compound & system & functional & remark & result \\
\hline
gas-phase dissociative ionization e⁻ + AlCl(NMe2)2 → AlCl(NMe2) + NMe2⁺ + 2 e⁻ & - & r2SCAN-D4//ωB97X-D3(BJ) & not checked against measurements; a ground state's spin is unsure; the ion is taken intact, though it has a lower isomer & thermochemical threshold energy at 0 K 12.17 eV \\
a 4-atom Co cluster on monolayer 1T-PtSe2 & unreacted with the surface & r2SCAN+rVV10 & this method missed its lab check; rests on an intact structure that is metastable against reacting with the surface; the heaped form may be barely stable, or a saddle; the flat form isn't level & energy of the heaped or upright form less the flat-lying form -0.34 eV \\
low quartz (SiO2) & oxygen self-interstitial, charge 0, atom: Si with 4 O at 1.61 to 1.62 Å, 4.3 Å from the defect & HSE06 ΔSCF on r2SCAN geometries & such values missed their lab check; the frozen core may make Si's shifts 10 to 20% too large & core-level Si 2p binding-energy shift (relative to the perfect crystal) 0.10 eV \\
TaCl5 adsorbed on N-terminated ε-TaN(10-11) & - & optB88-vdW//rev-vdW-DF2 & the same calculation in rev-vdW-DF2 missed its lab check on binding energies & harmonic free energy of adsorption at 10 Pa (200 °C) -2.86 eV; harmonic free energy of adsorption at 10 Pa (300 °C) -2.59 eV; harmonic free energy of adsorption at 10 Pa (400 °C) -2.32 eV \\